First-principles data

trigonal CsKHgF6 [#156] / r²SCAN shifted to the HSE06 gap / RI (long-wavelength limit) 1.79 / optical dielectric constant 3.22 / refractive index at 589 nm 1.93 / double refraction at long wavelengths 0.106 / birefringence Δn at 589 nm 0.179 / photon energy hν at the 1 per micron onset of direct absorption 2.57 eV
RbScTe2 [P63/mmc] / r²SCAN shifted to the HSE06 gap + SOC / RI (long-wavelength limit) 2.61 / optical dielectric constant 6.83 / refractive index at 589 nm 3.21 / double refraction at long wavelengths 0.231 / birefringence Δn at 589 nm 0.646 / photon energy hν at the 1 per micron onset of direct absorption 2.00 eV
triclinic Rb2B4O5(OH)4·H2O [#2] / r²SCAN shifted to the HSE06 gap / RI (long-wavelength limit) 1.51 / optical dielectric constant 2.28 / refractive index at 589 nm 1.52 / double refraction at long wavelengths 0.042 / birefringence Δn at 589 nm 0.043 / constringence 88
triclinic C16H15ClN4O2 [#2] / r²SCAN+rVV10 shifted to the HSE06 gap / RI (long-wavelength limit) 1.93 / optical dielectric constant 3.73 / refractive index at 589 nm 2.15 / double refraction at long wavelengths 0.804 / birefringence Δn at 589 nm 1.238 / photon energy hν at the 1 per micron onset of direct absorption 2.75 eV
trigonal K2Np(PO4)2 [#147] / r²SCAN shifted to the HSE06 gap / RI (long-wavelength limit) 1.59 / optical dielectric constant 2.52 / refractive index at 589 nm 1.60 / double refraction at long wavelengths 0.009 / birefringence Δn at 589 nm 0.009 / constringence 53
rhombohedral CsRb2Ag3Sb2 [#166] / r²SCAN+rVV10 shifted to the HSE06 gap / RI (long-wavelength limit) 2.77 / optical dielectric constant 7.68 / refractive index at 589 nm 3.58 / double refraction at long wavelengths 0.080 / birefringence Δn at 589 nm 0.096 / photon energy hν at the 1 per micron onset of direct absorption 1.86 eV
orthorhombic Fr2PdSe2 [#71] / r²SCAN+rVV10 shifted to the HSE06 gap / RI (long-wavelength limit) 2.45 / optical dielectric constant 5.99 / refractive index at 589 nm 2.75 / double refraction at long wavelengths 0.622 / birefringence Δn at 589 nm 1.000 / photon energy hν at the 1 per micron onset of direct absorption 2.50 eV
triclinic Cs6NiSi2S8 [#2] / r²SCAN+rVV10 shifted to the HSE06 gap / RI (long-wavelength limit) 1.87 / optical dielectric constant 3.51 / refractive index at 589 nm 1.92 / double refraction at long wavelengths 0.102 / birefringence Δn at 589 nm 0.119 / constringence 26
monoclinic KNa3Al4Ge4O16 [#4] / r²SCAN shifted to the HSE06 gap / RI (long-wavelength limit) 1.58 / optical dielectric constant 2.50 / refractive index at 589 nm 1.59 / double refraction at long wavelengths 0.007 / birefringence Δn at 589 nm 0.007 / constringence 59
tetragonal Rb4Ca3Cl10 [#139] / r²SCAN+rVV10 shifted to the HSE06 gap / RI (long-wavelength limit) 1.61 / optical dielectric constant 2.58 / refractive index at 589 nm 1.63 / double refraction at long wavelengths 0.003 / birefringence Δn at 589 nm 0.003 / constringence 47
La3Ga5O12 [Ia-3d] / r²SCAN shifted to the HSE06 gap / RI (long-wavelength limit) 1.93 / optical dielectric constant 3.71 / refractive index at 589 nm 1.96 / constringence 45 / photon energy hν at the 1 per micron onset of direct absorption 4.96 eV / computed E_onset − Eg 0.19 eV
Ba2NpMoO6 [C2/m] / r²SCAN+U shifted to the HSE06 gap / RI (long-wavelength limit) 2.33 / optical dielectric constant 5.42 / refractive index at 589 nm 2.71 / double refraction at long wavelengths 0.144 / birefringence Δn at 589 nm 0.416 / photon energy hν at the 1 per micron onset of direct absorption 1.72 eV
RbBa3SbO6 [R-3c] / r²SCAN shifted to the HSE06 gap / RI (long-wavelength limit) 1.89 / optical dielectric constant 3.56 / refractive index at 589 nm 1.92 / double refraction at long wavelengths 0.022 / birefringence Δn at 589 nm 0.024 / constringence 36
tetragonal LiYCr2O8 [#119] / r²SCAN shifted to the HSE06 gap / RI (long-wavelength limit) 2.13 / optical dielectric constant 4.53 / refractive index at 589 nm 2.22 / double refraction at long wavelengths 0.121 / birefringence Δn at 589 nm 0.130 / constringence 15
trigonal CaRh2P2 [#154] / r²SCAN shifted to the HSE06 gap / RI (long-wavelength limit) 5.55 / optical dielectric constant 30.8 / refractive index at 589 nm 3.90 / double refraction at long wavelengths 0.556 / birefringence Δn at 589 nm 1.564 / photon energy hν at the 1 per micron onset of direct absorption 0.70 eV
RbSr2IrO5 [Immm] / r²SCAN shifted to the HSE06 gap / RI (long-wavelength limit) 2.86 / optical dielectric constant 8.20 / double refraction at long wavelengths 1.640 / birefringence Δn at 589 nm 2.186 / photon energy hν at the 1 per micron onset of direct absorption 1.37 eV / computed E_onset − Eg 0.01 eV
tetragonal Ag2MnGeS4 [#82] / r²SCAN shifted to the HSE06 gap / RI (long-wavelength limit) 2.47 / optical dielectric constant 6.09 / refractive index at 589 nm 2.70 / double refraction at long wavelengths 0.026 / birefringence Δn at 589 nm 0.020 / photon energy hν at the 1 per micron onset of direct absorption 2.35 eV
tetragonal ZnFeSi4O10 [#130] / r²SCAN+U shifted to the HSE06 gap / RI (long-wavelength limit) 1.66 / optical dielectric constant 2.74 / refractive index at 589 nm 1.67 / double refraction at long wavelengths 0.005 / birefringence Δn at 589 nm 0.005 / constringence 54
triclinic C16H15Br3S2 [#2] / r²SCAN+rVV10 shifted to the HSE06 gap / RI (long-wavelength limit) 1.89 / optical dielectric constant 3.59 / refractive index at 589 nm 1.98 / double refraction at long wavelengths 0.495 / birefringence Δn at 589 nm 0.625 / constringence 12
cubic CsPaO3 [#221] / r²SCAN shifted to the HSE06 gap + SOC / RI (long-wavelength limit) 2.01 / optical dielectric constant 4.04 / refractive index at 589 nm 2.05 / constringence 35 / photon energy hν at the 1 per micron onset of direct absorption 4.97 eV / computed E_onset − Eg 0.86 eV
monoclinic Na2Pb3USe6 [#12] / r²SCAN+rVV10 shifted to the HSE06 gap / RI (long-wavelength limit) 2.74 / optical dielectric constant 7.52 / refractive index at 589 nm 3.05 / double refraction at long wavelengths 0.133 / birefringence Δn at 589 nm 0.289 / photon energy hν at the 1 per micron onset of direct absorption 2.14 eV
triclinic NaSmCl4 [#2] / r²SCAN+rVV10 shifted to the HSE06 gap / RI (long-wavelength limit) 1.77 / optical dielectric constant 3.13 / refractive index at 589 nm 1.80 / double refraction at long wavelengths 0.034 / birefringence Δn at 589 nm 0.038 / constringence 39
monoclinic Tl4Sb2S5 [#8] / r²SCAN+rVV10 shifted to the HSE06 gap / RI (long-wavelength limit) 2.96 / optical dielectric constant 8.73 / refractive index at 589 nm 3.46 / double refraction at long wavelengths 0.128 / birefringence Δn at 589 nm 0.230 / photon energy hν at the 1 per micron onset of direct absorption 1.83 eV
monoclinic LiGd2RuO6 [#14] / r²SCAN shifted to the HSE06 gap / RI (long-wavelength limit) 2.32 / optical dielectric constant 5.37 / refractive index at 589 nm 2.45 / double refraction at long wavelengths 0.057 / birefringence Δn at 589 nm 0.061 / photon energy hν at the 1 per micron onset of direct absorption 2.71 eV